Calculated properties

Task: estimate the RPBE on r²SCAN+rVV10 geometries result for one V atom on free-standing graphene with a single C vacancy (remark: the same calculation in r2SCAN+rVV10 missed its lab check).
Answer: binding energy at the global-minimum site with respect to the free atom, positive if bound 6.70 eV, saddle-point energy for permeation relative to the free atom -3.56 eV, relative energy of the deepest site (zero: adatom on pristine sheet) -6.05 eV and energy relative to an adatom on the pristine sheet at the transition state for passing through -2.91 eV

Q: What does PBE0-D3(BJ) on r²SCAN+rVV10 geometries give for the reaction Si-O + H2O → Si-OH + H-O of one molecule with one Si-O bond in glassy Zn2SiO4 (one representative site: d(Si–O) = 1.66 Å, attacked Si neighbors 4 O, leaving O neighbors 2 Si + 1 Zn, ∠Si–O–X = 120°, 121° from this bond) (remark: a learned potential made the glass)?
A: The theoretical band gap at Γ of the host cell before the molecule is added is 4.84 eV, the theoretical Γ–Γ gap of the periodic cell at the reactant-complex geometry is 4.81 eV and the theoretical Γ-point band gap of the product supercell is 4.84 eV.

Q: What does r²SCAN-D4//ωB97X-D3(BJ) give for gaseous Ga(O2CH) (name: (formato)gallium) (remark: not checked against measurements)?
A: The IP_vert is 9.36 eV, the adiabatic ionisation energy is 9.17 eV, the electron affinity (adiabatic, anion rearranged) is 0.24 eV and the anion VDE (rearranged anion structure) is 0.83 eV.

Q: What does ωB97X-D3(BJ) give for the gas-phase abstraction pathway from HfCl4 + H to HfCl3 + HCl?
A: The reaction entropy ΔSr (298 K, 1 bar) is 51.5 J/(mol K) and the zero-point energy difference (products minus reactants) is 13.5 kJ/mol.